Computed values

mullite-type NdMn₂O₅ by r²SCAN+U → Weiss constant θ without 4f-electron moments 28 K
NaPr₂OsO₆ [P2₁/c] by r²SCAN → Weiss constant θ without 4f-electron moments -75 K
SmCoB₅O₁₀ [P2₁/c] by r²SCAN+U → Weiss constant θ without 4f-electron moments 7.8 K
Sr₂TbRuO₆ [P2₁/c] by r²SCAN → Weiss constant θ without 4f-electron moments -195 K